Simulation summary

Formula  Space group  Functional  Remark  Result
NiZnY2B2N2  P-4m2  PBEsol+DMFT  -  theoretical band gap 0.0 eV
BaCa2Bi2  P-3m1  PBEsol  doubtful  mean electronic relative permittivity 9.390; long-wavelength refractive index (mean over directions) 3.064
Ru3Ta2Y  P4/mmm  PBEsol  -  lowest optical phonon at the zone centre (negative if imaginary) 65.58 cm⁻¹; resistivity from phonons at 300 K (in the basal plane) 45.35 μΩ cm; resistivity from phonons at 300 K (along c) 42.30 μΩ cm; electron-phonon coupling constant λ 0.579; electrons' mean free path at 300 K 5.138 nm
Ga5Al2As4Sb3  R3m  r2SCAN+D4+SOC  -  volume 25 Å³/atom